## reaction of HF with Si(GeH3)(OH)2–GeH3 (model compound for SiGe) that cleaves the Si–Ge linkage in aqueous solution, 4 extra explicit H2O, [etchant] = 1 M, associative pathway
r2SCAN-D4/SMD//B3LYP-D4 results
remark: this method missed its lab check
reactant-complex free energy at 25 °C, referenced to the free reactants: 14.9 kJ mol⁻¹
G_rel of the 1st TS (Si–F formation with 3-fold H transfer, 25 °C, separated reactants as reference): 44.7 kJ mol⁻¹
ΔG of the first intermediate (adduct) vs. separated reactants at 25 °C: 37.3 kJ mol⁻¹
ΔG of TS2 vs. separated reactants (Si–Ge cleavage, 25 °C): 43.3 kJ mol⁻¹
ΔG(separated reactants → Int2) at 25 °C, with the bond cleaved and a new substituent on the central atom: 26.5 kJ mol⁻¹
G_rel of the product complex (25 °C, reference: infinitely separated reactants): -91.2 kJ mol⁻¹

## product complex of the gas-phase protolysis Pt(CH3)3Cp + CH3C(O)OH → Pt(CH3C(O)O)(CH3)2Cp + CH4, spin multiplicity 1
ωB97X-D3(BJ) results
H–C distance (bond formed in the reaction): 1.10 Å
MBO of the H–C bond that forms in the reaction: 0.98

## c-BN, Be_{B}-C_{B} associate, charge 0, atom: C with 4 N at 1.46 to 1.52 Å, part of the defect
r²SCAN results
ground-state q_Bader(C): 1.18 e

## hexagonal GaN, Al_{Ga}-Li_{Ga} associate, net magnetization 2 μB (q = 0), 1 μB (q = -1)
r²SCAN results
remark: this method missed its lab check
(0/-) defect level above the top of the valence band: 0.26 eV
(0/-) defect level below the bottom of the conduction band: 2.11 eV

## the reaction Ir(CH2CH)(C2H4)* → Ir(CH2CH)* + C2H4* on Ir(100)
harmonic transition-state theory on rev-vdW-DF2 results
remark: this method missed its lab check on barriers; the saddle is mainly another motion than the bond's breaking
log10 k_fwd (s⁻¹) at 200 °C: 5.1
log10 k_fwd (s⁻¹) at 300 °C: 6.3
log10 k_fwd (s⁻¹) at 400 °C: 7.1
log10 of the backward rate constant in site⁻¹ s⁻¹ at 300 °C and unit coverages: 8.9

## Ru (P63/mmc), atomic iodine adsorbed on the (0001) surface, type-B close-packed step (triangular microfacet) of the unreconstructed (01-19) vicinal face, alternating A and B steps at a mean spacing of 10.5 Å, I coverage of one per 8.1 Å of step
PBEsol results
remark: the same calculation in r2SCAN+rVV10 missed its lab check
step binding energy (most stable step site vs. most stable terrace site, positive if the step is favored): 0.18 eV
shift in step-edge energy per unit length for terrace-to-step transfer of iodine: -22 meV/Å
log₁₀(θ_step/θ_terrace) for the most favorable step and terrace sites in the dilute Boltzmann limit at 25 °C: 3.0
log₁₀(θ_step/θ_terrace) for the most favorable step and terrace sites in the dilute Boltzmann limit at 200 °C: 1.9
log₁₀(θ_step/θ_terrace) for the most favorable step and terrace sites in the dilute Boltzmann limit at 400 °C: 1.3

## hydroxylated hexagonal La2O3(0001), with 10.0 OH per nm², I atom (bonded to 2 La of the surface; accepting 2 H bonds from O) of reacted SiH2I2 (split into H2ISi (on O) and I (on La)), coverage 0.83 per nm²
r2SCAN ΔSCF on r2SCAN+rVV10 geometries results
remark: not checked against measurements; one of several forms of this termination; the surface is metastable, as it has a lower form; other products may be lower
initial-state contribution to the I 3d5/2 core-level shift relative to I bonded to Si in gas-phase SiH2I2: -2.84 eV

## Ti2AlC (P63/mmc), vacancy-mediated Sn diffusion, on the Al sublattice, in a pair with one Al vacancy
optB86b-vdW on r2SCAN geometries results
remark: the same calculation in r2SCAN missed its lab check
Ea for diffusion at constant cv: 0.68 eV